{"compound": "wurtzite GaN", "space_group": "P63mc", "system": "Mn on Ga's site next to interstitial F, charge 0, spin 3/2, about Cs symmetry, nucleus: Ga with 4 N at 1.93 to 1.96 Å, 3.19 Å from the atom with the most spin, mean of 2 alike", "method": "r2SCAN on HSE06 geometries", "remark": "the isotropic part lacks core polarization; in a test radical the isotropic part was over 25% off the all-electron value", "isotropic ⁶⁹Ga hyperfine coupling a [MHz]": 21.1, "axial ⁶⁹Ga hyperfine coupling b (A∥ = a + 2b) [MHz]": 0.59}
{"compound": "beta-gallium oxide", "space_group": "C2/m, No. 12", "system": "substitutional Be on the Ga site next to substitutional Si on the Ga site (BeGa–SiGa), charge +1, spin 1/2, on the Ga site with 4 O at a mean 1.84 Å and the Ga site with 4 O at a mean 1.84 Å, about Cs symmetry, nucleus: Ga with 6 O at 1.90 to 2.06 Å, 2.06 Å from the atom with the most spin, mean of 2 alike", "method": "DD-PBE0 on HSE06 geometries", "remark": "the isotropic part lacks core polarization", "isotropic ⁶⁹Ga hyperfine coupling a [MHz]": -56.2, "axial ⁶⁹Ga hyperfine coupling b (A∥ = a + 2b) [MHz]": -0.92}